Simulation summary

Crystal; Space group; Theory; Remark; E_form [eV/atom]
Al6Zn2Rh; P-62m, No. 189; r²SCAN+D3(BJ)-ATM; -; -0.24
Ge5S2Se2Te; Cm, No. 8; SG4; doubtful: it includes the strain energy of another functional's geometry; -0.20
Ti2TaAl9; C2/m; PBEsol; -; -0.39
Rh4Cr3; C2/m, No. 12; HSE06; -; 0.49
Al3CoLa3Si2; P-62m, No. 189; PET-OMat-S (machine-learned potential); -; -0.59
NbHg2F6; P-31m, No. 162; HSE06; doubtful: it includes the strain energy of another functional's geometry; -2.45
Cu2Ag6Fe; Fmmm, No. 69; PBEsol; -; 0.19
Ga2In3As3Sb2; Imm2, No. 44; LDA; doubtful: it includes the strain energy of another functional's geometry; -0.15
Bi2PbTeSe3; P2/m, No. 10; LDA; doubtful: it includes the strain energy of another functional's geometry; -0.41
AlGaAu2Ca; P4/nmm, No. 129; r²SCAN+SOC; -; -0.69
Pd5Ag3; Amm2; PET-OMAD-S (machine-learned potential); -; -0.02
NiCoTa4; Cmme, No. 67; r2SCAN; -; -0.21